LiHoSe2 (space group R-3m), (11-20) surface, 4.0 Å film by HSE06 → magnetization M 1.00 μ_B/atom
In4IrSr (space group #51), Zn dopant on an In site (next to 2 Ir), 1/16 substitution by r2SCAN → substitution energy 0.07 eV
SbSc2Se (space group #62) by HSE06 → density of states N(E) averaged over approximately EF ± 0.4 eV 0.384 states/eV per atom
AgAlO2 (space group Pna21), Au substituting for Ag, 1 in 8 by r²SCAN+D3(BJ)-ATM → computed max. energy gap near EF 1.447 eV, computed energy separation between the highest filled and lowest empty states 1.447 eV; vs experimental value: undoped AgAlO2 (orthorhombic β, Pna21): band gap 2.95 eV